At the PET-MAD-S 1.6 (machine-learned potential) level, Ga2BiSb (P-4m2) (P-4m2 order with 17% unlike pairs) shows a formation energy from the elements of -0.1 eV per atom.
According to GGA-PBEsol, ordered Cd0.6Zn0.4S0.2Te0.8 (Cm) has a formation energy from the elements of -0.4 eV per atom.
According to TM, Pb2MnWO6 (P21/c) (remark: not the ground state; doubtful: it includes the strain energy of another functional's geometry) has a formation energy from the elements of -1.7 eV per atom.
At the r²SCAN level, Ag2ZnSiO4 (I-4) shows a formation energy from the elements of -1.6 eV per atom.
According to GGA-PBEsol, Cs2LiLaI6 (Fm-3m) has a formation energy from the elements of -1.7 eV per atom.
At the PET-OMAD-S (machine-learned potential) level, Au2Zn3Ga3 (R32) shows a formation energy from the elements of -0.1 eV per atom.
At the GGA-PBEsol level, Mn14RuCo (P4/mmm) shows a formation energy from the elements of 0.0 eV per atom.
At the vdW-DF2 level, NbWCo4 (F-43m) shows a formation energy from the elements of -0.1 eV per atom.
According to r2SCAN+D3(BJ)-ATM+SOC, Au3Ag4 (I4/mmm) (remark: doubtful: it includes the strain energy of another functional's geometry) has a formation energy from the elements of 0.0 eV per atom.
According to PET-OMat-S (machine-learned potential), SrAu2Se2 (C2/c) (remark: doubtful) has a formation energy from the elements of -0.8 eV per atom.
According to rev-vdW-DF2, VWZn (P3m1) has a formation energy from the elements of 0.2 eV per atom.
According to SevenNet-0 (machine-learned potential), Zr5Mn4Ru (P4/mmm) has a formation energy from the elements of -0.2 eV per atom.
At the vdW-DF3-opt2 level, ZnSiSbP (I212121) shows a formation energy from the elements of -0.1 eV per atom.
According to PET-OMat-S (machine-learned potential), Pd7PbSb2 (Fmmm) has a formation energy from the elements of -0.4 eV per atom.
At the MACE-MPA-0 (machine-learned potential) level, NpOs2Si2 (I4/mmm) shows a formation energy from the elements of -0.4 eV per atom.
At the r²SCAN level, Sr3NiO4 (R-3c) shows a formation energy from the elements of -2.5 eV per atom.